- the aqueous reaction Si(OH)(NH2)3 + H3PO4 → NH3 + Si(OH)(NH2)2(OP(O)(OH)2), undissociated molecules at 1 mol/L in pure water, no explicit solvent: r2SCAN-D4/SMD//B3LYP-D4 (remark: checked against only a few measurements) change in Gibbs energy on reaction at 25 °C -80.0 kJ/mol